Task: estimate the r2SCAN+rVV10 result for monoclinic Mg2CdTe3 (space group Cc).
Answer: binding energy of a hydrogen-like donor 39.2 meV, orbital radius of a hydrogen-like donor 22.6 Å and static permittivity that screens a point charge 8.1

Task: estimate the r2SCAN result for tetragonal ZnSi3C2N2 (space group P-4m2).
Answer: binding energy of a hydrogen-like donor 66.0 meV, orbital radius of a hydrogen-like donor 11.4 Å and static permittivity that screens a point charge 9.5

Q: What does r2SCAN+rVV10 give for tetragonal Al2SbAs (space group P-4m2)?
A: The binding energy of a hydrogen-like donor is 22.7 meV, the orbital radius of a hydrogen-like donor is 28.6 Å and the static permittivity that screens a point charge is 11.1.

Q: What does r2SCAN+rVV10 give for orthorhombic HgCd2Se2S (space group Cmc21)?
A: The binding energy of a hydrogen-like donor is 6.7 meV, the orbital radius of a hydrogen-like donor is 86.9 Å and the static permittivity that screens a point charge is 12.4.